otherwise H-passivated Si(001)-(2×1) surface, band of the antisymmetric Si-H stretch of SiH3 bonded to Ge (4 modes per cell) at the reacting site after the step Si2H6(g) → SiH3* + SiH3* (at neighbouring atoms of two dimers in one row (bare Ge and bare Ge)), A_cell = 2.4 nm² by r2SCAN+rVV10 (remark: not checked against measurements; this method's intensities are noisy on Si and Ge, and weak ones by twofold or more; the product may have lower forms) => I_IR per cell (E ⊥ surface) 27 km/mol